* aqueous [MoOF4(H2O)]⁻, octahedral, doublet: B3LYP-D4/C-PCM with 12 explicit outer waters mean bond length ⟨Mo–F⟩ 1.969 Å, d_avg(Mo=O) 1.672 Å, d_avg(Mo–OH₂) 2.266 Å, number of solute–outer water hydrogen bonds with the solute as donor 2, number of hydrogen bonds accepted from outer-sphere water molecules 6
* aqueous-phase [MoF(H2O)5]2+, octahedral, S = 3/2: B3LYP-D4/C-PCM with 12 explicit outer waters mean bond length ⟨Mo–F⟩ 2.016 Å, d_avg(Mo–OH₂) 2.158 Å, number of solute–outer water hydrogen bonds with the solute as donor 10, number of hydrogen bonds accepted from outer-sphere water molecules 4
* [MoO3F(OH)(H2O)]²⁻(aq), six-coordinate octahedral, total spin 0: B3LYP-D4/C-PCM with 12 explicit outer waters mean bond length ⟨Mo–F⟩ 2.220 Å, d_avg(Mo=O) 1.749 Å, mean Mo–O(hydroxido) bond length 2.058 Å, d_avg(Mo–OH₂) 2.522 Å, number of solute–outer water hydrogen bonds with the solute as donor 3, number of hydrogen bonds accepted from outer-sphere water molecules 11
* aqueous [MoF6]³⁻ ion, octahedral, S = 3/2: B3LYP-D4/C-PCM with 12 explicit outer waters mean bond length ⟨Mo–F⟩ 2.076 Å, number of solute–outer water hydrogen bonds with the solute as donor 0.00, number of hydrogen bonds accepted from outer-sphere water molecules 10